Computed values

Formula  System  Method  Remark  Ru 3d5/2 BE (vs. EF, one-point calibration to experiment) [eV]  Ruthenium 3d5/2 core-electron binding energy shift (ΔCEBE) from the same level in the substrate [eV]
bare Ru(0001)  surface Ru atom (bonded to 9 Ru, and to Ga of the adsorbate; level with the adsorbate-free surface's top heavy atom; one of 3 alike) beside the adsorbed product of the step GaMe3 → GaMe2* + Me*, coverage 0.99 per nm²  PBEsol ΔSCF on r²SCAN+rVV10 geometries  its lab check passed, but had no case like this; the product may have lower forms  279.69  -0.31